formula; functional; closest atomic contact across the interface [Å]; interface dipole (ID) [eV]
Au(111)/GdNbO₄(010) junction; r2SCAN+rVV10; 2.50; 0.554
Ag(111)/Li₂PdO₂(011) junction; r2SCAN+rVV10; 2.62; 1.80